an extra K atom in amorphous HfO2 (charge +1, Fermi level at mid-gap, mean over cells' lowest sites) was studied in DD-PBE0 on r2SCAN geometries (remark: not checked against measurements; a learned potential made the glass; the glass settled further in some cells), where its solution energy referenced to the isolated K atom equals -2.26 eV.
an extra W atom in hydrogenated amorphous silicon carbonitride (SiCN:H) with 21% H (charge +2, Fermi level at mid-gap, mean over cells' lowest sites) was studied in r²SCAN (remark: not checked against measurements; the glass is a bond-switching model; the guest binds to a flaw of the glass in some cells; the glass settled further in some cells), where its insertion energy relative to bulk W equals 3.15 eV and its solution energy referenced to the isolated W atom equals -4.77 eV.